Calculated properties

crystal & symmetry & method & result \\
\hline
AlZnAuSc & F-43m & PET-MAD-S 1.6 (machine-learned potential) & shear modulus (VRH average) 27.46 GPa; Young's modulus (Voigt–Reuss–Hill average) 75.24 GPa; elastic modulus C11 121.0 GPa; elastic modulus C12 84.53 GPa; elastic modulus C44 36.13 GPa; isotropic Poisson ratio (VRH) 0.370 \\
Au3InBiSb & Amm2 & PET-OMat-S (machine-learned potential) & shear modulus (VRH average) 10.29 GPa; Young's modulus (Voigt–Reuss–Hill average) 29.40 GPa; highest Γ-point phonon frequency of the simulation cell 156.6 1/cm; ΔH_mix relative to Au3InBi2 (Cmcm) and Au3InSb2 (Cmcm) 2.352 meV per atom; isotropic Poisson ratio (VRH) 0.429; aggregate compressional wave velocity VP 2.669 km s⁻¹ \\